With PBEsol, we obtain for cubic scandium fluoride [Pm3̄m] (-3% uniaxial strain along [110]) a total energy per atom referenced to zero strain of 3.185 meV/atom and a σ (uniaxial, tension positive) of -1.876 GPa.

Calculations on hexagonal vanadium ditelluride [P6₃mc] (at 2 GPa) with HSE06 (remark: doubtful) yield a total magnetic moment per atom of 0.52 μB/atom.

Calculations on tetragonal iron nickel silicide (Fe₂Ni₉Si) [P4/mmm] with BEEF-vdW yield a DOS within ~0.4 eV of EF of 0.859 states/eV per atom, a spin polarization P close to the Fermi level of -47.67 % and a largest local magnetic moment (spin contribution) of 2.949 μB.

With r2SCAN, we obtain for monoclinic CdLi₂GeS₃Se [Cm] an electron band mass of 0.25 m_e.

With HSE06, we obtain for tetragonal silver aluminum tin telluride (AgAlSnTe₄) [I4̄] (remark: doubtful: it includes the strain energy of another functional's geometry) a formation energy per atom of -0.36 eV atom⁻¹.

Calculations on monoclinic yttrium pentaphosphide [P2₁/m] (+2% uniaxial strain along [100]) with PBEsol yield a total energy per atom referenced to zero strain of 2.009 meV/atom and a σ (uniaxial, tension positive) of 1.708 GPa.

Calculations on cubic hafnium tantalum nitride (Hf₃TaN) [Pm3̄m] with WC yield an atomic volume of 17.2 Å3/atom.

Calculations on tetragonal Ti₅MoRh₄ intermetallic [P4/mmm] with r2SCAN yield a DOS within ~0.2 eV of EF of 0.837 states/eV per atom.

Calculations on monoclinic titanium tantalum tin sulfide (TiTa₂SnS₈) [P2/m] with r²SCAN+D3(BJ) yield a bulk modulus B0 of 40 GPa.

Calculations on a sheet of PbFI with HSE06 yield an ionization potential (IP) of 7.21 eV.

With MS-B86bl, we obtain for C6H14S5 [C2] (at 3 GPa) an electron band mass of 1.17 m_e.

With PBEsol, we obtain for monoclinic palladium silicide (Pd₃Si₄) [C2/m] (+2% biaxial strain in the (100) plane) an atomic volume of 15.7 Å3/atom.